First-principles data

We ran r2SCAN meta-GGA on BeF6Mn (P21/m) and found that its mass that the first step gives off as F2 is 10.7 %.
We ran r2SCAN+U on F8MnZr (C2) and found that its mass that the first step gives off as F2 is 6.4 %.
We ran r2SCAN+U on MnAlF7 (C2221) and found that its mass that the first step gives off as F2 is 8.8 %.